Simulation summary

crystal; system; method; remark; min E_seg vs. substitutional solute in bulk Ru (E_seg < 0: segregation favored) [eV]
Co in hcp Ru at the symmetric tilt grain boundary with boundary plane (11-24) and rotation axis [1-100]; solute concentration at the boundary of 1 atom/0.65 nm²; DFT-PBEsol; the same calculation in r2SCAN missed its lab check; -0.36